{"compound": "C4 Zr5", "space_group": "R-3m", "system": "(10-11) surface plane, Zr-terminated, with C, Zr, C, Zr, Zr, C and C beneath", "method": "DFT-r2SCAN", "tensile surface stress averaged over directions [N/m]": 2.3}
{"compound": "Zr2FeNiIr2Al2", "space_group": "P-4m2", "system": "(101) surface, ending in 2 Zr over 2 Ir and, on the other side, ending in FeNi over 2 Al", "method": "DFT-r2SCAN", "mean surface energy [J/m²]": 1.96, "mean tensile surface stress averaged over directions [N/m]": 3.0}
{"compound": "PdF4", "space_group": "Fdd2", "system": "S on F's site, site 16b at 0.11 0.09 0.78", "method": "r2SCAN with HSE06 band edges", "remark": "further charges may be stable", "transition level above valence band (+1/0) [eV]": 2.05, "transition level below conduction band (+1/0) [eV]": 0.93}
{"compound": "Gd0.75La1.25CuO4", "space_group": "I4/mmm", "system": "random alloy", "method": "DFT-r2SCAN", "volume [Å³/atom]": 14}